Computed values

HfFeSb [P63mc] / SCAN+rVV10 / calculated energy band gap 0.00 eV
Li7TaO6 [R3], -0.5% (10-10) biaxial strain / DD-r²SCANH / calculated minimum direct band gap 7.831 eV